First-principles data

formula & symmetry & system & method & result & measured \\
\hline
PbSn4Te5 & No. 139 & uniaxially strained by +3% along [100] & PET-MAD-S 1.6 (machine-learned potential) & strain energy 3.313 meV atom⁻¹; σ (uniaxial, tension positive) 1.083 GPa & - \\
Ni3Fe & No. 59 & applied [100]–[001] shear of +3% & PBE & magnetic moment 1.2 μB/atom & unstrained Fe0.25Ni0.75 (Pm-3m): saturation moment per atom 1.22 μB (single crystal, 300 K, atomically ordered, volume magnetization) \\